Task: estimate the HSEsol result for Li on the Ga site next to S on the N site in wurtzite gallium mononitride (P63mc) (charge-state-specific ground-state geometry) (remark: not checked against measurements).
Answer: (+1/0) thermodynamic transition level above the valence band edge 0.32 eV, pressure derivative of the (+1/0) level position above the valence-band maximum -4 meV/GPa and pressure dependence of the (+1/0) level depth below E_C, d(E_C − E_T)/dP 41 meV/GPa

Task: estimate the transition-state theory on PBEsol with r2SCAN+rVV10's prefactor result for the Mn monomer at an A step (square microfacet) on Al(111) (remark: the same calculation in r2SCAN+rVV10 missed its lab check on barriers; the adatom is metastable, as it's lower once it enters or rearranges the surface; only a scale, as the barrier is under 3 kT).
Answer: per-path rate constant for adatom hopping on the terrace at 25 °C 1.1e+11 s⁻¹, per-path rate constant for adatom hopping on the terrace at 100 °C 2e+11 s⁻¹, per-path rate constant for adatom hopping on the terrace at 250 °C 4e+11 s⁻¹ and per-path rate constant for adatom hopping on the terrace at 400 °C 5.8e+11 s⁻¹

Task: estimate the optB86b-vdW on r2SCAN geometries result for interstitial Au (Au_{i}) diffusion in niobium(IV) carbide (Fm-3m) (remark: not checked against measurements).
Answer: barrier to long-range 3D migration 3.91 eV, highest saddle-point energy along the Au diffusion path relative to bulk Au 12.38 eV, energy of the true interstitial relative to the lowest-energy configuration, in which it occupies a host site 2.09 eV and direct interstitial hopping barrier (no intermediate substitutional configuration) 1.81 eV

Task: estimate the r2SCAN+rVV10 result for tetragonal P42/nmc HfO2 containing 12.5 La atoms per 100 cation sites and 3.12 compensating vacancies per 100 O sites (dopants successively filling adjacent cation sheets normal to the polar phase's [010] direction) (fully relaxed Hf28La4O62 supercell) (remark: this method missed its lab check; the tetragonal cell is distorted, and is tetragonal only on average).
Answer: direction-averaged clamped-strain static permittivity 28.6, smallest principal component of the clamped static dielectric tensor 26.7, intermediate principal component of the static permittivity tensor (clamped) 28.0 and highest principal static k value at fixed strain 31.0

Q: What does r2SCAN+rVV10 give for partially I-substituted Si(110):H (one H per top Si atom, 9.6 H nm⁻² exchanged for I) (1.25 nm² supercell) (remark: a rebuilt layer, which a real surface needn't reach)?
A: The back bonds broken per computational cell is 3.

Task: estimate the DFT-HSE06 result for La on the Hf site next to Y on the Hf site in m-hafnium dioxide (charge -1, spin 1/2, about C1 symmetry, nucleus: O with 3 Hf at 2.13 to 2.21 Å and 1 La at 2.43 Å, 4.44 Å from the atom with the most spin) (remark: this charge is never the stable one).
Answer: isotropic hyperfine parameter a for ¹⁷O -3.36 MHz, axial component of the ¹⁷O hyperfine tensor, (A∥ − A_iso)/2 -2.14 MHz, ¹⁷O quadrupolar coupling constant C_Q 0.96 MHz, η_EFG 0.44, spin density integrated over the atom's Voronoi cell 0.011 electrons and integrated p spin density inside the atomic PAW sphere 0.010 electrons

Q: What does ωB97M-V without VV10//ωB97X-D3(BJ) give for gaseous TiH(vinyl)3 (name: hydridotrivinyltitanium) (remark: not checked against measurements)?
A: The static isotropic electronic polarizability α_iso is 16.5 Å^3.

Q: What does LC-ωPBE-D3(BJ)/SMD//B3LYP-D4 give for the aqueous cleavage of the Si-N bond of Si(NH2)F2-NHSiH3 (a cluster model of silicon nitride) by H3PO4 with H3O⁺ (3 further explicit waters, etchant at 1 mol/L, its parts already together, associative path) (remark: this method missed its lab check)?
A: The complexation free energy at 25 °C (reactant complex minus separated reactants) is 18.4 kJ/mol, the ΔG for forming the first intermediate, an adduct, from the separate reactants at 25 °C is -36.7 kJ/mol, the Gibbs free energy of the second transition state (H transfer) relative to the separated reactants at 25 °C is -11.0 kJ/mol, the G(INT2, adduct) − G(separated reactants) at 25 °C is -45.5 kJ/mol, the Gibbs energy ΔG of transition state 3 (silicon–oxygen bond formation) at 25 °C with respect to the reactants at infinite separation is -23.5 kJ/mol and the G(INT3, adduct) − G(separated reactants) at 25 °C is -84.1 kJ/mol.

Q: What does DFT-r2SCAN give for a substitutional W dopant in metallic silver (Fm-3m)?
A: The partial charge on tungsten from Bader analysis is 0.60 e, the atomic magnetic moment of tungsten is 2.30 μ_B and the shortest tungsten-silver distance is 2.89 Å.

Task: estimate the rev-vdW-DF2 result for a substitutional Ni atom in the top layer of Ru(10-11) (remark: this method missed its lab check on pure metals).
Answer: energy change on replacing one Ru with Ni (solid Ru and ferromagnetic solid Ni reservoirs) -0.27 eV and E_seg (vs. equivalent site 4.4 Å deep, negative when this site is preferred) -0.64 eV

Q: What does PBEsol on r2SCAN+rVV10 geometries give for a free-standing (0001) film of 7 cation layers cut from α (corundum, R-3c) Al2O3 (indexed on a 4.8 × 4.8 × 13.0 Å cell, 2×2 cell, bare, doped with 2 Mg for Al and 1 O vacancy per 78 Å² cell, dopants in the outermost cation layer) (remark: not checked against measurements)?
A: The solution energy (taking up rock-salt MgO and giving off corundum) is 1.023 eV per Mg and the change in the vacuum level difference across the slab relative to the undoped slab (surface closer to the dopants minus surface farther away) is -1.15 eV.

Q: What does ωB97M-V//ωB97X-D3(BJ) give for the gas-phase ion-pair formation e⁻ + Bi(NMe2) → Bi⁻ + NMe2⁺ (rearranged) + e⁻ (remark: not checked against measurements; a ground state's spin is unsure)?
A: The reaction threshold energy from thermochemistry at 0 K is 6.17 eV.

Task: estimate the r2SCAN+rVV10 result for regular Si–O bond, near-interface, SiO2 on 4H-SiC polar faces, model #4 (1.4 Å into the amorphous SiO2 from interface 1, the Si face, (0001), of 4H-SiC against SiO2, total charge 0, reaction: Si-O + H2O → Si-OH + H-O) (remark: one path at one site in one model; not checked against measurements).
Answer: energy barrier from the initial state to the transition state 1.45 eV, E_a,rev 0.63 eV and reaction energy ΔE_r (E_FS − E_IS) 0.81 eV

Task: estimate the result of a mean-field microkinetic model on optB88-vdW//rev-vdW-DF2 (worse than guessing on published processes) for the thermal ALD cycle MoI4 → purge → SiH2I2 → purge for Mo5Si3 on the Si-terminated (110) surface of Mo5Si3 (doses: 10 Pa for 2 s then 100 Pa for 10 s, with 5 s purges) (remark: this model missed its lab check; growth from the precursor alone may be false; some by-products' volatility is assumed; self-limited growth, off the film's composition).
Answer: net per-cycle Mo growth at 400 °C 3.1 atoms/nm² and net per-cycle Si growth at 400 °C 6.2 atoms/nm²

Q: What does TASK give for an O vacancy with Mg in place of Hf beside it near the interface of amorphous HfO2 on amorphous SiO2 (within non-crystalline HfO2, 1.2 Å from interface no. 1) (remark: one site in one model; the glass itself may hold the carrier; a nearby site is lower; a lower state of another sort isn't counted; the same calculation in HSE06 missed its lab check)?
A: The E(0/-2) − E_V, with E_V of amorphous HfO2 is 4.42 eV.

Q: What does LC-ωPBE-D3(BJ)/SMD//B3LYP-D4 give for Si-H bond oxidation by H2O2 in aqueous solution, Si(NH2)3-H cluster model of hydrogen-rich nitride or polysilazane (stepwise oxidative pathway, 1 M etchant, 3 added explicit waters) (remark: this method missed its lab check; probably overstates the barrier, as another protonated group would leave first)?
A: The Gibbs energy of activation at 25 °C taken as the largest increase from the reactants or any preceding minimum is 80.1 kJ/mol and the log10 of the pseudo-first-order Eyring rate constant per bond in s⁻¹ at 25 °C and 1 mol/L etchant is -1.2.

Task: estimate the r2SCAN ΔSCF on r2SCAN+rVV10 geometries result for a C atom (in C2F3O2; bonded to 2 O and C) of reacted CF3COOH (split into C2F3O2 (on Zr) and H (on O)) on clean (-111) face of ZrO2 in the monoclinic phase (coverage 0.75 × 10¹⁴ cm⁻²) (remark: not checked against measurements; other products may be lower; less sure, as electrons probably drifted into a level that the hole pulls down).
Answer: C 1s binding energy shift relative to C bonded to 2 O and C in gas-phase CF3COOH -2.34 eV and C 1s final-state shift vs. C with 2 O and one C as nearest neighbors in CF3COOH vapor -2.11 eV

Q: What does RPBE on rescaled PBEsol geometries give for the Co impurity on the (111) surface of platinum (Fm-3m) (unreconstructed vicinal (332) surface, close-packed B-type steps (triangular microfacet), terrace width 12.8 Å, one Co atom per 8.3 Å of step length) (remark: the same calculation in r2SCAN+rVV10 missed its lab check; the binding is too near zero to tell its sign)?
A: The energy gain on moving from the preferred terrace site to the preferred step site (positive if more stable at the step) is 0.01 eV, the step energy change Δβ per unit length (Co moved from terrace to step) is -2 meV/Å, the dilute-limit Boltzmann estimate of log10(best step site occupancy/best terrace site occupancy) at 25 °C is 0.2, the dilute-limit Boltzmann estimate of log10(best step site occupancy/best terrace site occupancy) at 200 °C is 0.1 and the dilute-limit Boltzmann estimate of log10(best step site occupancy/best terrace site occupancy) at 400 °C is 0.1.

Q: What does TASK on r2SCAN geometries give for InGaZnO4:F (R3m) at a doping concentration of 4.9×10²⁰ cm⁻³ (1% of O replaced) (Ga and Zn in separate layers, periodic neutral dopants, site beside 1 Ga and 3 Zn, undoped r2SCAN lattice, site symmetry 3m, no SOC) (remark: not checked against measurements; another form is close in energy, and other methods may prefer it)?
A: The impurity potential seen by electrons 0.80 eV from E_C at a crystal momentum transfer of 0.50 Å⁻¹ (rms matrix element × V_cell) is 57 eV Å³.

Q: What does DFT-PBEsol give for diffusion of the pair of substitutional Cl and a vacancy on Si sites along the (101) twin boundary in MnP-type NiSi (remark: not checked against measurements)?
A: The migration barrier along [010] is 2.06 eV, the migration barrier along [-101] is 1.95 eV, the migration barrier along the easiest direction, referenced to bulk is 0.48 eV and the migration barrier in the easiest direction minus the bulk's, plus the segregation energy is -0.25 eV.

Q: What does PBEsol on HSE06 geometries give for Mg on In's site next to N on O's site in bixbyite In2O3 (Ia-3) (charge +2, spin 1, on the In site with 6 O at a mean 2.19 Å, about C1 symmetry, nucleus: O with 1 N at 1.26 Å and 1 Mg at 2.16 Å, 1.26 Å from the atom with the most spin)?
A: The isotropic hyperfine parameter a for ¹⁷O is -8.90 MHz, the axial component of the ¹⁷O hyperfine tensor, (A∥ − A_iso)/2 is 24.2 MHz, the ¹⁷O quadrupolar coupling constant C_Q is -7.04 MHz and the spin density integrated over the atom's Voronoi cell is 0.560 electrons.

Task: estimate the r2SCAN+rVV10 result for the etch step CH3F(g) → CH3 (on 3 Ti) + F (on 3 Ti) (CH3F breaking its C-F bond) on bare Ti-terminated TiN(111) (0.93 nm² supercell) (remark: its electronic state is in doubt; r2SCAN+rVV10's magnetism here may be an artefact).
Answer: zero-point correction to the activation barrier from the adsorbed state -0.08 eV, change in zero-point energy on adsorption, before reaction 0.03 eV and ΔZPE of reaction (separated reactants → product) -0.07 eV

Q: What does HISS give for N on the O site next to H in an interstitial position in beta-gallia (C2/m) (O site with 3 Ga ligands, mean bond length 1.87 Å, net spin moment 1 μB when the charge is +1 and 0 μB when it is 0, metastable geometry at charge +1) (remark: one charge is never the lowest (negative U); such values missed their lab check)?
A: The E_em for electron capture at q = +1 (vertical, if radiative) is 2.40 eV.

Task: estimate the HSE06 ΔSCF on r2SCAN+rVV10 geometries result for a C atom (in CH2; bonded to 2 H, and to C and Si of the surface) of reacted CH2 (turned into C2H5 (with CH3 from the slab, on Si)) on α-cristobalite SiO2(101) surface with 2.4 OSi(CH3)3 and 2.4 OH groups per nm² (coverage 0.61 × 10¹⁴ cm⁻²) (remark: its lab check passed, but had no case like this; one of several forms of this termination; other products may be lower).
Answer: C 1s binding energy (referenced to the vacuum level of the adsorbate-free surface, calibrated to one measured line) 288.85 eV